DFT results

the gas-phase dissociative ionization e⁻ + Ge(NHMe)4 → Ge(NHMe)3⁺ + NHMe + 2 e⁻; PBE0-D3(BJ)//ωB97X-D3(BJ) (remark: not checked against measurements); minimum energy thermochemically required for the reaction at 0 K: 8.94 eV
gas-phase reaction Hf(NMe2)3(OEt) → HfH(NMe2)3 + MeCHO; transition-state theory on r²SCAN-D4//PBE0-D3(BJ) (remark: not checked against measurements; the saddle lies below the separated products; a lower saddle may have been missed); common logarithm of the unimolecular rate coefficient in the high-pressure limit (s⁻¹), 200 °C: -10.9; common logarithm of the unimolecular rate coefficient in the high-pressure limit (s⁻¹), 300 °C: -6.7; common logarithm of the unimolecular rate coefficient in the high-pressure limit (s⁻¹), 400 °C: -3.8
wurtzite AlN with Ca on 12.5% of the cation sites and Sn on 12.5% of the cation sites, stress-free, one quasi-random Al36Ca6Sn6N48 cell, single domain; HSE06 (remark: the same calculation in r2SCAN+rVV10 missed its lab check); d$_{33}$: 7.6 pm/V; d$_{31}$: -3.2 pm/V; d$_{15}$: -3.8 pm/V; d$_{33}$,f of a substrate-clamped film along the c axis: 5.20 pm/V
gas-phase reaction SnH2Br2 → SnH2Br + Br; PBE0-D3(BJ); bond dissociation enthalpy, ΔH_298: 321.0 kJ/mol; reaction entropy at 298 K and 1 bar: 138 J/(mol K)
bare β-Si$_{3}$N$_{4}$ (0001) surface, N atom (in C4H11NSi; bonded to 2 C and Si, and to Si of the surface) of reacted SiMe3(NMe2) (split into C4H11NSi (on N and Si), H (on N) and CH3 (on Si)), coverage 0.67 per nm²; r²SCAN ΔSCF on r²SCAN+rVV10 geometries (remark: not checked against measurements; the surface is metastable, as it has a lower form; other products may be lower); N 1s core-level shift (CLS) from the N site with 2 C and one Si as nearest neighbors in an isolated DMATMS molecule: 2.79 eV; initial-state contribution to the N 1s core-level shift relative to N bonded to 2 C and Si in gas-phase SiMe3(NMe2): 4.26 eV; N 1s XPS shift, final-state part (ref. N bonded to 2 C and 1 Si in SiMe3(NMe2) gas): -1.47 eV
Ru(0001), with a quarter layer of O in hcp hollows (2×2), C atom (bonded to H, 2 C and Co; one of 9 alike) of intact adsorbed CoCp2, coverage 0.99 per nm²; PBEsol ΔSCF on r²SCAN+rVV10 geometries (remark: its lab check passed, but had no case like this; the hole is probably overscreened in this small cell); binding energy of the C 1s photoemission line (zero at the Fermi level, calibrated using one measured line): 285.34 eV
the gas-phase dissociative electron attachment e⁻ + Rh(MeCp)(CO) → Rh(CO) + MeCp⁻; B2GP-PLYP-D3(BJ)//ωB97X-D3(BJ) (remark: not checked against measurements; a ground state's spin is unsure); minimum energy thermochemically required for the reaction at 0 K: 1.57 eV
aqueous binding of C$_{7}$H$_{4}$O$_{3}$²⁻ to [Cu(H$_{2}$O)$_{6}$]²⁺ yielding [Cu(C$_{7}$H$_{4}$O$_{3}$)(H$_{2}$O)$_{4}$] + 2 H$_{2}$O, ligand, in any protonation state: salicylate; LC-ωPBE-D3(BJ)/SMD//B3LYP-D4 with no outer waters (remark: the same calculation in ωB97M-V/SMD missed its lab check; the method's mean absolute error on like measurements is 8.8 log units); log10 of the stability constant at 25 °C: 27.2
B4 ZnO, Al$_{\mathrm{Zn}}$–Li$_{\mathrm{Zn}}$ center, charge 0; r²SCAN; Q_O (Bader, single atom at r = 1.1 Å from the defect centre): -1.47 e; Q_O (Bader, single atom at r = 2.1 Å from the defect centre): -1.30 e; O Bader charge (mean of 2 atoms, 2.4 Å from defect centre): -1.44 e; Zn Bader charge (mean of 2 atoms, 2.7 Å from defect centre): 1.28 e; Q_Zn (Bader, single atom at r = 2.8 Å from the defect centre): 1.27 e; O Bader charge (mean of 2 atoms, 3.1 Å from defect centre): -1.29 e
SiC (P6$_{3}$mc, No. 186), B substituting for C at the 90° C-core basal Shockley partial, 4H polytype, Burgers vector 1/3⟨1-100⟩, line along ⟨11-20⟩, glide plane (0001), core structure: glide set, with the double-period reconstruction, one defect per 12.3 Å of line; HSE06 on r²SCAN geometries (remark: the same calculation in r2SCAN missed its lab check in Si); segregation energy to the dislocation for charge state -1, sign chosen so that positive means attraction: 1.28 eV; segregation energy to the dislocation for charge state +1, sign chosen so that positive means attraction: 3.11 eV; segregation energy to the dislocation for charge state 0, sign chosen so that positive means attraction: 2.05 eV
methylated amorphous SiO2 (a model of SiOCH), with 2.8 Si-CH3 and 1.4 OH per nm², reaction O-H* + MoO2Cl2 → O-MoO2Cl* + HCl at a full inhibitor layer of butylphosphonic acid (bound by BuPO3H2 + OH* → PC4H10O3* + H2O; 0.7 per nm²), 1.45 nm² cell, gas at 10 Pa; transition-state theory on optB88-vdW//r²SCAN+rVV10 (remark: not checked against measurements; an unconfirmed saddle; one patch of a glass that a learned potential made; the separated products may be too high; the slab may have a lower form; with estimated vibrations); log10 of the net rate per site in s⁻¹ at 250 °C, ignoring competing reactions: -6.1; log10 of the net rate per site in s⁻¹ at 400 °C, ignoring competing reactions: -4.8; log10 of the net rate per site in s⁻¹ at 550 °C, ignoring competing reactions: -3.9
Σ5 (001) coincidence-site-lattice twist boundary decorated with magnesium in body-centred cubic molybdenum, substituting for Mo, 1.01 solute atoms per nm²; r²SCAN + Landauer transport (remark: this method missed its lab check on pure metals' clean boundaries; may not be converged); change in specific resistance relative to the clean grain boundary: -0.020 fΩ m²; area-normalized resistance: 1.10 fΩ m²; ⟨R⟩, average electron reflection probability: 57.5 %; G/A (Landauer): 0.5251 ×10¹⁵ S/m²
the gas-phase dissociation MoFCl2 → MoCl2 + F; PBE0-D3(BJ)//ωB97X-D3(BJ) (remark: not checked against measurements); bond dissociation energy at 0 K: 5.11 eV
WOI4 adsorbed on Si-terminated tetragonal WSi2(112); RPBE//rev-vdW-DF2 (remark: the same calculation in rev-vdW-DF2 missed its lab check on binding energies; the surface itself rearranges; some starts fell apart, so it may be short-lived); harmonic-oscillator adsorption free energy at 10 Pa, 200 °C: -0.41 eV; harmonic-oscillator adsorption free energy at 10 Pa, 300 °C: -0.12 eV; harmonic-oscillator adsorption free energy at 10 Pa, 400 °C: 0.17 eV
In-Ga-Zn oxide (amorphous, 10:1:1 metal atomic ratio), In atom (bonded to 6 O at 2.06 to 2.38 Å), defect-free, quenched sample 1; r²SCAN with semicore states (remark: such values missed their lab check, which had only other elements; a learned potential made the glass); C_Q(¹¹⁵In): 253 MHz
amorphous Si$_{30}$B$_{8}$O$_{72}$ (borosilicate glass, 4 B : 15 Si), reaction B-O + H2O → B-OH + H-O of one molecule with one B-O bond, at one 1.37 Å bond picked for a low product, with the attacked B bonded to 3 O, and the leaving O to 2 B at an angle of 130° to the bond; r²SCAN+rVV10 (remark: not checked against measurements; the glass is a bond-switching model); relative energy ΔE of the reactant complex (free gas + empty glass = 0): -0.49 eV